First-principles data

Compound & Case & Method & Remark & ¹⁷O quadrupolar coupling constant C_Q [MHz] & Quadrupolar asymmetry \\
\hline
amorphous-phase InGaZnO₄ & O atom (bonded to 1 Ga and 3 Zn; 3.23 Å from the defect) at an O vacancy holding one H (charge +1; as H on metal; the missing O was bonded to 2 In, 1 Ga and 1 Zn; nearest metals In at 2.0 Å, Zn at 2.1 Å, Ga at 2.2 Å, In at 2.8 Å and Zn at 3.2 Å) & DFT-r2SCAN & such values missed their lab check; a learned potential made the glass & 4.55 & 0.57 \\